Simulation summary

With HISS + transition-state theory with a kT/h prefactor, we obtain for a Ga DB backed by three As atoms near the In₀.₅Ga₀.₅As(110)/Al₂O₃ interface (1.2 Å into the In0.5Ga0.5As from interface 1, the upper (110) face of In0.5Ga0.5As against Al2O3, total charge 0, reaction: Ga-H → bare Ga + H in a nearby bond) (remark: one path at one site in one model; the bonds that change differ from those named; an end point may not be fully relaxed; not checked against measurements) a common logarithm of the forward rate coefficient in s⁻¹, with zero-point correction, at 125 °C of -8.0, a common logarithm of the forward rate coefficient in s⁻¹, with zero-point correction, at 400 °C of 0.7, a base-10 logarithm of the reverse rate constant (s⁻¹) including zero-point energy at 125 °C of 7.6 and a base-10 logarithm of the reverse rate constant (s⁻¹) including zero-point energy at 400 °C of 10.0.
Calculations on an O vacancy near the interface of SiO2 on Si(001) (model 3) (0.9 Å into the Si from interface 1, total charge +1, reaction: Si-H-Si → Si-Si + H on a nearby anion) with HISS + transition-state theory with a kT/h prefactor (remark: one path at one site in one model; not checked against measurements) yield a common logarithm of the forward rate coefficient in s⁻¹, with zero-point correction, at 125 °C of -11.9, a common logarithm of the forward rate coefficient in s⁻¹, with zero-point correction, at 400 °C of -1.5, a base-10 logarithm of the reverse rate constant (s⁻¹) including zero-point energy at 125 °C of 0.2 and a base-10 logarithm of the reverse rate constant (s⁻¹) including zero-point energy at 400 °C of 5.6.
Calculations on a Si dangling bond (backed by three Si, a centre of the Pb family) near the interface of Si₀.₇₅Ge₀.₂₅(110)/SiO₂ interface with Si₀.₇₅Ge₀.₂₅ pseudomorphically strained to Si (0.9 Å into the Si0.75Ge0.25 from interface 1, total charge 0, reaction: Si-H + H2O → Si-OH + H2) with RPBE + transition-state theory with a kT/h prefactor (remark: one path at one site in one model; not checked against measurements) yield a common logarithm of the forward rate coefficient in s⁻¹, with zero-point correction, at 125 °C of -4.1, a common logarithm of the forward rate coefficient in s⁻¹, with zero-point correction, at 400 °C of 3.1, a base-10 logarithm of the reverse rate constant (s⁻¹) including zero-point energy at 125 °C of -10.5 and a base-10 logarithm of the reverse rate constant (s⁻¹) including zero-point energy at 400 °C of -0.7.
Calculations on a regular Si-O bond near the interface of SiO2 on the polar faces of 4H-SiC (model 3) (0.2 Å into the amorphous SiO2 from interface 1, the Si face, (0001), of 4H-SiC against SiO2, total charge 0, reaction: Si-O + H2O → Si-OH + H-O) with r2SCAN + transition-state theory with a kT/h prefactor (remark: one path at one site in one model; a route with other bond changes is lower; HSE06 and r2SCAN have different tops; r2SCAN's zero-point terms may not suit the hybrids; not checked against measurements) yield a common logarithm of the forward rate coefficient in s⁻¹, with zero-point correction, at 125 °C of -9.3, a common logarithm of the forward rate coefficient in s⁻¹, with zero-point correction, at 400 °C of 0.0, a base-10 logarithm of the reverse rate constant (s⁻¹) including zero-point energy at 125 °C of -12.1 and a base-10 logarithm of the reverse rate constant (s⁻¹) including zero-point energy at 400 °C of -1.6.
With r2SCAN+rVV10 + transition-state theory with a kT/h prefactor, we obtain for a near-interface Si dangling bond with three Si back-bonds at HfO₂/Si(001) (0.6 Å into the Si from interface 1, the upper (001) face of Si against HfO2, total charge 0, reaction: Si-H + H′2 → Si-H′ + HH′) (remark: one path at one site in one model; an end point may not be fully relaxed; more than one step, with one saddle converged; the same calculation in HSE06 missed its lab check) a common logarithm of the forward rate coefficient in s⁻¹, with zero-point correction, at 125 °C of -13.2, a common logarithm of the forward rate coefficient in s⁻¹, with zero-point correction, at 400 °C of -2.3, a base-10 logarithm of the reverse rate constant (s⁻¹) including zero-point energy at 125 °C of -12.2 and a base-10 logarithm of the reverse rate constant (s⁻¹) including zero-point energy at 400 °C of -1.7.
With r2SCAN+rVV10 + transition-state theory with a kT/h prefactor, we obtain for a near-interface Si dangling bond with three Si back-bonds at HfSiO₄/Si(001) (0.5 Å into the Si from interface 2, the lower (001) face of Si against HfSiO4, total charge 0, reaction: Si-H + H′2 → Si-H′ + HH′) (remark: one path at one site in one model; the same calculation in HSE06 missed its lab check) a common logarithm of the forward rate coefficient in s⁻¹, with zero-point correction, at 125 °C of -17.5, a common logarithm of the forward rate coefficient in s⁻¹, with zero-point correction, at 400 °C of -4.8, a base-10 logarithm of the reverse rate constant (s⁻¹) including zero-point energy at 125 °C of -17.7 and a base-10 logarithm of the reverse rate constant (s⁻¹) including zero-point energy at 400 °C of -5.0.
With HISS + transition-state theory with a kT/h prefactor, we obtain for V_O near the a-Hf₀.₅Zr₀.₅O₂/a-SiO₂ interface (1.9 Å into the amorphous Hf0.5Zr0.5O2 from interface 1, total charge +1, reaction: H in the O vacancy → the vacancy + H on a nearby anion) (remark: one path at one site in one model; not checked against measurements) a common logarithm of the forward rate coefficient in s⁻¹, with zero-point correction, at 125 °C of -24.9 and a common logarithm of the forward rate coefficient in s⁻¹, with zero-point correction, at 400 °C of -9.2.